Calculated properties

With r2SCAN ΔSCF on r2SCAN+rVV10 geometries, we obtain for a Br atom (in Br3Si; bonded to Si, and to Hf of the surface; one of 2 alike) of reacted SiBr4 (split into Br3Si (on Hf and O) and Br (on Hf)) on bare monoclinic-phase HfO$_{2}$ ($\bar{1}$11) substrate (coverage 0.76 per nm²) (remark: its lab check passed, but had no case like this; other products may be lower) a Br 3d5/2 binding energy (referenced to the vacuum level of the adsorbate-free surface, calibrated to one measured line) of 75.90 eV.